Compound	Symmetry	System	Method	Surface energy [J/m²]
Hf$_{2}$IrPd (001) surface	C2/m, no. 12	19.9 Å film	r2SCAN	2.00